Computed values

Compound; Case; Method; Remark; Change in apparent activation energy relative to the clean surface, both measured from the gas phase [eV]
decomposition of adsorbed Zn(C2H5)2 to adsorbed Zn(C2H5) and adsorbed C2H5 on Ru(0001) with 9.8 preadsorbed O atoms per nm²; 1.02 nm² cell; RPBE//rev-vdW-DF2; "the clean surface's value is doubtful; it binds differently on the clean surface"; 0.17
bond-breaking step Rh(CH2CHCH2)3* → Rh(CH2CHCH2)2(CH2CHCH)* + H* on oxygen-precovered rhodium (211), 7.9 O nm⁻²; 1.78 nm² cell; r2SCAN+rVV10//rev-vdW-DF2; "the same calculation in rev-vdW-DF2 missed its lab check on clean surfaces' barriers; the slab's lower magnetic state isn't used; it binds differently on the clean surface"; 2.27
reaction Mo(CH2CHCH2)Cp(CO)2* → Mo(CH2CCH2)Cp(CO)2* + H* on Mo(321) precovered with 6.6 CO per nm²; 1.67 nm² cell; r2SCAN+rVV10//rev-vdW-DF2; "the same calculation in rev-vdW-DF2 missed its lab check on clean surfaces' barriers; the barrier may be far too high, as the path may not begin at the reactant's lowest pose; the clean surface was searched harder than the layer"; 2.17
reaction MoH2Cp2* + H* → MoHCp2* + H2* on Si-terminated tetragonal MoSi2(112) precovered with 7.3 H per nm²; 1.65 nm² cell; rev-vdW-DF2; "this method missed its lab check on clean surfaces' barriers; the clean surface's value is doubtful; the clean surface's cell may differ in width"; 0.27